WTiO<sub>5</sub> (space group Pmn2<sub>1</sub>, No. 31) | PET-MAD-S 1.6 (machine-learned potential) | bulk modulus 142 GPa
(11-20) alpha-Bi surface, 9.2 Å thick | PBE (remark: doubtful) | density of states within about 0.2 eV of the Fermi level 0.251 states/eV per atom
Bi4SSeTe4 (space group C2/m), 2D slab, 1-layer-thick film | PBE+D3(BJ) | ionization potential 5.4 eV
(001) HgAg<sub>2</sub>Sr surface (space group Cmcm, No. 63), 7.5 Å thick | r²SCAN (remark: doubtful: it includes the strain energy of another functional's geometry) | surface energy 0.8 J/m²
SiGe2N4 (space group P21/m) | PBEsol | lattice constant a 7.879 Å | lattice constant b 3.022 Å | lattice constant c 7.911 Å | density 4.650 g/cm³ | mean distance to the nearest neighbour 1.777 Å | β of the conventional cell 119.6 °
Ga<sub>6</sub>P<sub>5</sub>As (space group Pm, No. 6), Al replacing Ga (Al<sub>Ga</sub>) (site 3 of 6), 1 in every 12 substituted | HSE06@PBE | calculated gap between filled and empty levels 2.127 eV
MgCl2 (space group Pna21) | r²SCAN | calculated band gap 6.0 eV [measured: MgCl2 (R-3m): band gap 9.2 eV]
CdBe3SSe3 (space group R3m), neutral Cd vacancy, 32-atom cell | PBEsol (remark: doubtful: the moment doesn't fit the electron count, so bands are partly filled on this k-mesh) | net spin moment of the cell 0.886 μB | largest spin moment on one atom 0.151 μB
Pb<sub>2</sub>MgBr<sub>6</sub> (space group P-31m, No. 162) | PBE0 | calculated band gap 3.8 eV
RuIrCu6Al8 (space group Cmmm), Ni substituting for Cu (next to 8 Al and 6 Cu), 8.33% Ni | PBE | density of states within about 0.4 eV of the Fermi level 0.247 states/eV per atom
Ni<sub>2</sub>Co<sub>2</sub>SiGe (space group Pm, No. 6), neutral Co-on-Ge antisite defect (Co<sub>Ge</sub>) (next to 6 Co and 4 Ni), supercell of 24 atoms | PBE | mean outward shift of the defect site's first shell of neighbours -0.017 Å | largest shift of a host atom 0.107 Å
(100) RhLaGe<sub>3</sub> surface (space group I4mm, No. 107), 8.9 Å thick | r²SCAN (remark: doubtful: it includes the strain energy of another functional's geometry) | surface energy 1.1 J/m²
(11-20) AlIn<sub>2</sub>Sb<sub>3</sub> surface (space group P3m1, No. 156), 9.1 Å thick | HSE06@PBE | electron affinity 3.6 eV
TiTa<sub>2</sub>C<sub>3</sub> (space group Immm, No. 71) | BLYP (remark: doubtful: it includes the strain energy of another functional's geometry) | formation energy -0.8 eV per atom
(100) NiPtGe surface (space group Pmmn, No. 59), 5.6 Å thick | PBEsol | surface energy 1.5 J/m²
tetragonal ZrO<sub>2</sub> | PBE0 | calculated widest gap near the Fermi level 6.536 eV | calculated gap between filled and empty levels 6.536 eV [measured: band gap 5.8 eV (tetragonal)]
(11-20) SnZnAsSb surface (space group R3m, No. 160), 10.6 Å thick | PBEsol | mean distance to the nearest neighbour 2.547 Å | distance between the film's outermost nuclei 9.282 Å | shortest distance between two atoms 2.400 Å
(111) L12 MnPt<sub>3</sub> surface, 9.1 Å thick | LDA (remark: doubtful) | net magnetic moment 1.1 μB per atom
(11-20) InBSb<sub>2</sub> surface (space group P3m1, No. 156), 4.0 Å thick | LDA | calculated smallest direct gap 0.709 eV
Ti<sub>3</sub>HfCN (space group Amm2, No. 38), W replacing Hf (W<sub>Hf</sub>), 1 in every 4 substituted | PBEsol | density of states within about 0.4 eV of the Fermi level 0.527 states/eV per atom
Pt<sub>3</sub>Ni<sub>2</sub>La (space group Cmmm, No. 65) | PBE (remark: doubtful) | energy of mixing from LaNi5 and LaPt5 in the P6/mmm structure -49.44 meV/atom
Ce (space group Fm-3m, No. 225), neutral C interstitial (C<sub>i</sub>), 27-atom host supercell, chemical potentials taken from the elemental phases | PBEsol | formation energy 0.4 eV
ZrHf<sub>3</sub>Se<sub>6</sub>S<sub>2</sub>, sheet | PBEsol | electron affinity 5.2 eV
KSbSe2 (space group P2/c) | HSE06@PBE | calculated band gap 1.8 eV
(010) VTiO<sub>4</sub> surface (space group Cmmm, No. 65), 13.2 Å thick | PW91 (remark: doubtful: it includes the strain energy of another functional's geometry) | surface energy 0.3 J/m²
C54 TiGe2 (space group Fddd) | PBE | density of states within about 0.2 eV of the Fermi level 0.356 states/eV per atom
(110) ordered Ti<sub>0.5</sub>Zr<sub>0.5</sub>N surface (space group P4/mmm, No. 123), 4.4 Å thick | PBEsol | density of states within about 0.2 eV of the Fermi level 0.524 states/eV per atom
ordered Cd<sub>0.5</sub>Zn<sub>0.5</sub>Te (space group I-42d, No. 122) | bond-order (force field) | volume 31 Å³ per atom
Zn<sub>2</sub>CuNaH<sub>6</sub> (space group Fm-3m, No. 225) | PBE | formation energy 0.3 eV per atom
GaSbSe2Te (space group R3m), sheet, 1 layer | PBE+D3(BJ) (remark: doubtful: the gap is so narrow that the bands may be crossed or inverted) | calculated smallest direct gap 0.945 eV
Ni<sub>2</sub>PdPtSi<sub>3</sub>Ge (space group Pm, No. 6) | PBEsol | density of states within about 0.4 eV of the Fermi level 0.273 states/eV per atom | energy of mixing from PtPdNi2Si4 and PtPdNi2Ge4 in the Pm structure -0.412 meV/atom
Pb<sub>10</sub>S<sub>8</sub>TeSe (space group P-1, No. 2) | r²SCAN (remark: doubtful: it includes the strain energy of another functional's geometry) | formation energy -0.7 eV per atom